Calculated properties

| Compound | Case | Functional | Remark | Residual energy change ΔE (relaxed slab and departed species at rest minus unperturbed slab and free projectile) [eV] |
|---|---|---|---|---|
| bare Si(100), with buckled dimers (p(2×2)) | one impact of a neutral 15 eV Ar atom, incident along the normal, aimed at a point 0.1 Å from the highest Si atom, on a line that passes 0.10 Å from Si at the top and 1.82 Å from Si 1.4 Å below the top, slab at 0 K | DFT (r2SCAN) | not checked against measurements; not converged with the k-mesh; one trajectory, not a mean | 1.17 |